Computed values

HfPtS4 in P2/m, +2.4% biaxial strain in the (100) plane
functional: GW (G₀W₀@LDA)
calculated smallest direct gap: 1.599 eV

Pb2Bi2Te5 in Cm
functional: r2SCAN
calculated smallest direct gap: 0.340 eV

CuAlSSe in R3m
functional: HSE06+D4
calculated smallest direct gap: 1.175 eV

TiSi2C3 in I-4m2, +2% biaxial strain in (001), no Poisson relaxation
functional: GW (G₀W₀@PBE)
calculated smallest direct gap: 1.373 eV